{"compound": "CaCO3", "space_group": "P-1", "method": "r2SCAN", "C–O nearest-neighbor distance [angstrom]": 1.28, "Ca–O nearest-neighbor distance [angstrom]": 2.34}
{"compound": "InAsO4", "space_group": "Pnma", "method": "r2SCAN", "As–O nearest-neighbor distance [angstrom]": 1.67, "In–O nearest-neighbor distance [angstrom]": 2.07}
{"compound": "tetragonal Nb5 Si3", "space_group": "I4/mcm", "method": "r2SCAN", "d_NN(Si–Si) [angstrom]": 2.40, "Nb–Si nearest-neighbor distance [angstrom]": 2.59}
{"compound": "rhombohedral Ba3 Na1 S6 Ta1", "space_group": "R-3c", "method": "r2SCAN+rVV10", "Ta–S nearest-neighbor distance [angstrom]": 2.47, "Na–S nearest-neighbor distance [angstrom]": 2.88, "Ba–S nearest-neighbor distance [angstrom]": 3.16}
{"compound": "trigonal Mg1 Te2 Zn1", "space_group": "P3m1", "method": "r2SCAN+rVV10", "Zn–Te nearest-neighbor distance [angstrom]": 2.64, "Mg–Te nearest-neighbor distance [angstrom]": 2.74}
{"compound": "Ca2WO5", "space_group": "C2", "method": "r2SCAN", "W–O nearest-neighbor distance [angstrom]": 1.79, "Ca–O nearest-neighbor distance [angstrom]": 2.26}
{"compound": "orthorhombic Ag2 Se4 Sn1 Sr1", "space_group": "I222", "method": "r2SCAN+rVV10", "Sn–Se nearest-neighbor distance [angstrom]": 2.53, "Ag–Se nearest-neighbor distance [angstrom]": 2.58, "Sr–Se nearest-neighbor distance [angstrom]": 3.30}
{"compound": "triclinic Bi2 O11 Sr6", "space_group": "P1", "method": "r2SCAN", "Bi–O nearest-neighbor distance [angstrom]": 2.02, "Sr–O nearest-neighbor distance [angstrom]": 2.38}
{"compound": "rhombohedral Bi2 Sb2 Te3", "space_group": "R-3m", "method": "r2SCAN+rVV10", "d_NN(Bi–Bi) [angstrom]": 3.03, "Sb–Te nearest-neighbor distance [angstrom]": 3.03}
{"compound": "In(TeO3)F", "space_group": "P21/c", "method": "r2SCAN+rVV10", "Te–O nearest-neighbor distance [angstrom]": 1.91, "In–O nearest-neighbor distance [angstrom]": 2.11, "In–F nearest-neighbor distance [angstrom]": 2.19}
{"compound": "rhombohedral O12 Ru3 Sr1", "space_group": "R3c", "method": "r2SCAN", "Ru–O nearest-neighbor distance [angstrom]": 1.68, "Sr–O nearest-neighbor distance [angstrom]": 2.52}
{"compound": "Ba3Zr2MoO9", "space_group": "C2/m", "method": "r2SCAN+U", "Mo–O nearest-neighbor distance [angstrom]": 2.02, "Zr–O nearest-neighbor distance [angstrom]": 2.07, "Ba–O nearest-neighbor distance [angstrom]": 2.89}